DFT results

formula & space group & theory & result \\
\hline
tetragonal Nb4CoNi intermetallic & P4/mcc & DFT (r2SCAN) & average Nb Bader charge 0.59 e; average Co Bader charge -1.20 e; average Ni Bader charge -1.16 e \\
rhombohedral MgPd4Ga3 intermetallic & R-3m & DFT (r2SCAN) & average Mg Bader charge 1.62 e; average Pd Bader charge -0.76 e; average Ga Bader charge 0.48 e \\
orthorhombic As4SeY5 & Immm & DFT (r2SCAN) & average Y Bader charge 1.81 e; average As Bader charge -1.89 e; average Se Bader charge -1.50 e \\
orthorhombic Ta5GaAlSn intermetallic & Fmmm & DFT (r2SCAN) & average Ta Bader charge 0.42 e; average Ga Bader charge -0.96 e; average Al Bader charge -0.17 e; average Sn Bader charge -0.95 e \\
trigonal Sc3NiIr2 intermetallic & P-3m1 & DFT (r2SCAN) & average Sc Bader charge 1.59 e; average Ni Bader charge -0.86 e; average Ir Bader charge -1.95 e \\
Ti4GaSnC2 & P-6m2 & DFT (r2SCAN) & average Ti Bader charge 1.51 e; average Ga Bader charge -0.96 e; average Sn Bader charge -0.87 e; average C Bader charge -2.09 e \\
rhombohedral rubidium mercury bromide Rb4HgBr6 & R-3c & r2SCAN+rVV10 & average Rb Bader charge 0.85 e; average Hg Bader charge 0.75 e; average Br Bader charge -0.69 e \\
hexagonal Sc5AlSn3 intermetallic & P6_3/mcm & DFT (r2SCAN) & average Sc Bader charge 1.36 e; average Al Bader charge -1.02 e; average Sn Bader charge -1.93 e \\
monoclinic ordered Rb0.5K0.5AsO3 & C2/c & DFT (r2SCAN) & average Rb Bader charge 0.89 e; average K Bader charge 0.89 e; average As Bader charge 2.77 e; average O Bader charge -1.22 e \\
monoclinic cesium potassium copper arsenide CsKCuAs & P2_1/m & r2SCAN+rVV10 & average Cs Bader charge 0.67 e; average K Bader charge 0.74 e; average Cu Bader charge -0.10 e; average As Bader charge -1.31 e \\
monoclinic lead tin vanadium oxide PbSnV2O8 & C2/m & DFT (r2SCAN) & average Pb Bader charge 1.56 e; average Sn Bader charge 2.66 e; average V Bader charge 2.27 e; average O Bader charge -1.10 e \\
Mn5Cr4O12 & P-1 & r2SCAN+U & average Mn Bader charge 1.63 e; average Cr Bader charge 1.86 e; average O Bader charge -1.30 e \\
monoclinic Ni3Pd2Pt3 intermetallic & C2/m & DFT (r2SCAN) & average Ni Bader charge 0.41 e; average Pd Bader charge -0.07 e; average Pt Bader charge -0.36 e \\
monoclinic C2H5Cl & P2_1/c & r2SCAN+rVV10 & average C Bader charge 0.05 e; average H Bader charge 0.05 e; average Cl Bader charge -0.33 e \\
monoclinic strontium hydroxide iodide (Sr(OH)I) & C2/m & DFT (r2SCAN) & average Sr Bader charge 1.62 e; average O Bader charge -1.37 e; average H Bader charge 0.55 e; average I Bader charge -0.79 e \\
RhO & P42/mmc & DFT (r2SCAN) & average Rh Bader charge 0.94 e; average O Bader charge -0.94 e \\
purple bronze Mo6O17Tl & - & r2SCAN+U & average Tl Bader charge 0.87 e; average Mo Bader charge 2.76 e; average O Bader charge -1.03 e \\
tetragonal lithium magnesium palladium fluoride LiMgPdF6 & P4_2nm & DFT (r2SCAN) & average Li Bader charge 0.92 e; average Mg Bader charge 1.80 e; average Pd Bader charge 1.64 e; average F Bader charge -0.73 e \\
orthorhombic Ba3Mg intermetallic & Cmcm & DFT (r2SCAN) & average Ba Bader charge 0.53 e; average Mg Bader charge -1.54 e \\
tetragonal MgMnPd2 intermetallic & I4/mmm & DFT (r2SCAN) & average Mg Bader charge 1.59 e; average Mn Bader charge 0.72 e; average Pd Bader charge -1.15 e \\
orthorhombic TiV5Cr6 intermetallic & Immm & DFT (r2SCAN) & average Ti Bader charge 1.04 e; average V Bader charge 0.40 e; average Cr Bader charge -0.50 e \\
monoclinic CuLi5O8P2 & Pm & DFT (r2SCAN) & average Li Bader charge 0.90 e; average Cu Bader charge 0.70 e; average P Bader charge 3.86 e; average O Bader charge -1.62 e \\
triclinic C18H8B2N4S4 & P-1 & r2SCAN+rVV10 & average C Bader charge 0.20 e; average H Bader charge 0.09 e; average B Bader charge 1.15 e; average N Bader charge -1.18 e; average S Bader charge -0.46 e \\
tetragonal vanadium rhodium germanide VRh6Ge & P4/mmm & DFT (r2SCAN) & average V Bader charge 1.31 e; average Rh Bader charge -0.30 e; average Ge Bader charge 0.47 e \\
C16H14CoN8 & P21/c & r2SCAN+rVV10 & average Co Bader charge 1.44 e; average C Bader charge 0.56 e; average N Bader charge -1.41 e; average H Bader charge 0.06 e \\
hexagonal lanthanum iron gallium germanide La3FeGa3Ge2 & P-62m & DFT (r2SCAN) & average La Bader charge 1.37 e; average Fe Bader charge -0.36 e; average Ga Bader charge -0.36 e; average Ge Bader charge -1.33 e \\
Sr3ZnAl3Ge2 & P-62m & DFT (r2SCAN) & average Sr Bader charge 1.29 e; average Zn Bader charge -0.94 e; average Al Bader charge 0.16 e; average Ge Bader charge -1.71 e \\
tetragonal B2FeRh4RuSc2 & P4/mbm & DFT (r2SCAN) & average Sc Bader charge 1.63 e; average Fe Bader charge 0.58 e; average Ru Bader charge -0.47 e; average Rh Bader charge -0.75 e; average B Bader charge -0.19 e \\
cubic ScPtCuSn intermetallic & F-43m & DFT (r2SCAN) & average Sc Bader charge 1.59 e; average Pt Bader charge -1.58 e; average Cu Bader charge -0.25 e; average Sn Bader charge 0.24 e \\
tetragonal Sr5Ag2In intermetallic & I4/mcm & DFT (r2SCAN) & average Sr Bader charge 1.18 e; average Ag Bader charge -1.61 e; average In Bader charge -2.68 e \\
monoclinic scandium titanium telluride ScTi2Te4 & C2/m & r2SCAN+rVV10 & average Sc Bader charge 1.63 e; average Ti Bader charge 1.36 e; average Te Bader charge -1.09 e \\
orthorhombic lanthanum yttrium gallium oxide LaYGa2O6 & Pmc2_1 & DFT (r2SCAN) & average La Bader charge 2.14 e; average Y Bader charge 2.26 e; average Ga Bader charge 1.99 e; average O Bader charge -1.40 e \\